HSE06-D3(BJ)//r2SCAN+rVV10 predicts that the reaction O-SiCl3* + H2O + pyridine → O-SiCl2(OH)* + pyridine·HCl (co-reactant's ligand exchange; following O-H* + SiCl4 → O-SiCl3* + HCl; the grafted Si is bonded to one O of the surface) on α-cristobalite SiO2(101) with a single-silanol surface concentration of 4.9 × 10¹⁴ cm⁻² (A_cell = 1.63 nm²) (remark: r2SCAN+rVV10 missed its lab check on barriers; a higher saddle may lie on the way; the saddle covers only a later part of the step; the saddle covers only part of the step) has a reverse activation barrier Ea,r with respect to the adsorbed products of 0.67 eV.